Computed values

We ran DFT-r2SCAN on a Ga atom (bonded to 5 O; to 4 O without the defect; 3.47 Å from the defect) at an O vacancy (charge +2; the missing O was bonded to 3 Ga; nearest metals Ga at 1.8 Å, Ga at 2.1 Å, Ga at 2.8 Å, In at 3.1 Å and Ga at 3.5 Å) in amorphous In-Ga oxide (In:Ga = 1:2) (remark: not checked against measurements; a learned potential made the glass; without the cell's charged background, about 0.2 eV higher per unit of positive charge; with the core hole its sign may differ) and found that its ΔEB(Ga 1s, initial state) with respect to the pristine-film Ga average is -0.01 eV and its initial-state ΔBE(Ga 1s) vs. the same atom without the defect is 0.06 eV.

When a Ta atom (bonded to 5 N, and to N of the surface) of intact adsorbed Ta(NMe2)5 on bare, distorted (100) surface of cubic TaN (coverage 0.65 per nm²) is calculated with RPBE ΔSCF on r2SCAN+rVV10 geometries (remark: its lab check passed, but had no case like this; the thin slab distorts; the surface is metastable, as it has a lower form; partly dissociated, with a bond stretched by over 18%; the slab is probably too thin, so it may be 0.4 eV off; less sure for a transition metal in a compound), the Ta 4f7/2 core-level shift with respect to the substrate line is 0.36 eV.

When a C atom (in C2H5; bonded to 3 H and C; one of 2 alike) of the adsorbed product of the step ZnEt* → Zn* + Et* (earlier: ZnEt2 dissociates at its bond to Et) on TiN(100) (clean surface) (coverage 0.86 per nm²) is calculated with r2SCAN on r2SCAN+rVV10 geometries (remark: the product may have lower forms), the Bader effective charge of carbon in the ground state is 0.15 e, the Bader charge on core-ionised C, counting the hole's positive charge is -1.09 e, the screening electrons gained by the adsorbate with the core hole (Bader count, which overstates charge transfer) is 0.50 and the peak-to-peak variation of the initial-state carbon 1s shift among like atoms is 0.06 eV.

When gaseous CrCp (name: (cyclopentadienyl)chromium) is calculated with G0W0@ωB97X-D3(BJ)//ωB97X-D3(BJ) (remark: not checked against measurements), the ionization energy of occupied level 1, counted from the highest, degenerate levels grouped is 6.4 eV, the ionization energy of occupied level 2, counted from the highest, degenerate levels grouped is 7.4 eV, the ionization energy of occupied level 3, counted from the highest, degenerate levels grouped is 7.6 eV, the ionization energy of occupied level 4, counted from the highest, degenerate levels grouped is 8.2 eV, the ionization energy of occupied level 5, counted from the highest, degenerate levels grouped is 9.0 eV and the ionization energy of occupied level 6, counted from the highest, degenerate levels grouped is 12.5 eV.

When a Ga atom (in C4H10Ga; bonded to 2 C, and to 2 O of the surface) of reacted GaEt3 (split into C4H10Ga (on O) and C2H5 (on Ga)) on clean β-Ga2O3(010) slab (coverage 0.73 per nm²) is calculated with r2SCAN ΔSCF on r2SCAN+rVV10 geometries (remark: not checked against measurements; the surface is metastable, as it has a lower form; other products may be lower), the ΔEB(Ga 2p3/2) referenced to Ga bonded to 3 C in gas-phase Ga(C2H5)3 is 0.12 eV, the initial-state part of the Ga 2p3/2 shift (relative to Ga bonded to 3 C in gaseous GaEt3) is 1.07 eV and the final-state (screening) part of the Ga 2p3/2 shift (relative to Ga bonded to 3 C in gaseous GaEt3) is -0.95 eV.

We ran RPBE at r2SCAN's lattice on the boron self-interstitial in BN (boron nitride) [#216] (charge -1, Cs but nearly C2v symmetry, local vibrational mode: the highest of 3, mainly a stretch of N-B) and found that its harmonic frequency is 1667 1/cm.

When a Ga atom (bonded to 4 O; 3.14 Å from the defect) at an O vacancy with one H 2.0 Å away (charge -1; as H on metal; the missing O was bonded to 3 Ga; the metals nearest to the vacant site are Ga at 1.2 Å, Ga at 1.5 Å, Ga at 2.9 Å, Ga at 3.3 Å and Ga at 3.5 Å) in amorphous Ga-Zn-O with Ga:Zn = 5:1 is calculated with DFT-r2SCAN (remark: such values missed their lab check; a learned potential made the glass; metals trap two of the electrons; includes a lasting rearrangement of the glass; the sign means little, as η is near 1), the nuclear quadrupole coupling constant C_Q of ⁷¹Ga is 15.8 MHz and the EFG tensor asymmetry is 0.92.

We ran r2SCAN ΔSCF on r2SCAN+rVV10 geometries on an O atom (bonded to C, and to 2 Mo of the surface) of intact adsorbed HCHO on pristine molybdenum (110) substrate (coverage 0.89 per nm²) (remark: not checked against measurements) and found that its ΔBE(O 1s) vs. O bonded to C in HCHO(g) (adsorbate-free surface work function Φ added) is -3.61 eV, its O 1s BE shift, initial-state part (adsorbate-free surface WF added, reference: O bonded to C in gas-phase HCHO) is 1.04 eV and its O 1s BE shift due to final-state effects, referenced to O bound to C in HCHO vapor (WF of the adsorbate-free surface added to the BE) is -4.65 eV.